With r2SCAN+rVV10, we obtain for C22H10Cl4N2 (P-1) (remark: doubtful) a directionally averaged hole effective mass (harmonic mean) of 2.463 m0. With r2SCAN+D3(BJ), we obtain for C18H12N2O2 (P-1) a directionally averaged hole effective mass (harmonic mean) of 3.050 m0.